First-principles data

At the LAK ΔSCF on r2SCAN geometries level, the metal atom (of those within 4 Å) whose 1s level changes most at interstitial H (charge +1) in amorphous indium gallium zinc oxide with an atomic ratio of In:Ga:Zn = 2:1:2 (remark: not checked against measurements; a learned potential made the glass; some sites include a lasting rearrangement of the glass) shows a 1σ spread of the In 3d core-level binding-energy shift over 6 sites where that atom is In of 0.19 eV.
At the HSE06 ΔSCF on r2SCAN geometries level, the nearest metal to an H on metal at interstitial H (charge -1) in low-density a-InGaZnO$_{4}$ model with ρ = 5.24 g·cm⁻³ (remark: not checked against measurements; a learned potential made the glass; some sites include a lasting rearrangement of the glass; most sites probably have a lower form) shows a 1σ spread of the In 3d core-level binding-energy shift over 10 sites where that atom is In of 0.33 eV.
According to HSE06 ΔSCF on r2SCAN geometries, a metal with a share of the trapped electrons at interstitial H (charge -1; with two electrons trapped on metals) in amorphous indium gallium zinc oxide with an atomic ratio of In:Ga:Zn = 5:1:6 (remark: not checked against measurements; a learned potential made the glass; most sites may ionize in a larger cell; some sites aren't minima in HSE06; most sites include a lasting rearrangement of the glass; most sites are probably less stable than at charge +1) has a 1σ spread of the In 3d core-level binding-energy shift over 17 sites where that atom is In of 0.20 eV and a 1σ spread of the Zn 2p core-level binding-energy shift over 7 sites where that atom is Zn of 0.32 eV.
At the HSE06 ΔSCF on r2SCAN geometries level, the nearest metal to an H on metal at interstitial H (charge -1) in amorphous indium gallium zinc oxide with an atomic ratio of In:Ga:Zn = 3:2:1 (remark: not checked against measurements; a learned potential made the glass; some sites aren't minima in HSE06; most sites probably have a lower form) shows a 1σ spread of the In 3d core-level binding-energy shift over 4 sites where that atom is In of 0.25 eV.